lanthanum bismuthide (100) [Fm3̄m]/niobium diboride (0001) [P6/mmm], fit 3
functional: r2SCAN+rVV10
work per unit area to separate the interface into two free surfaces: 2.26 J m⁻²
closest atomic contact across the interface: 2.91 Å
Φ(LaBi) − Φ(NbB₂): -0.861 eV

copper(100) [Fm3̄m]/titanium monosilicide (110) [Pnma]
functional: r2SCAN+rVV10
work per unit area to separate the interface into two free surfaces: 3.02 J m⁻²
closest atomic contact across the interface: 2.31 Å
Φ(Cu) − Φ(TiSi): 0.494 eV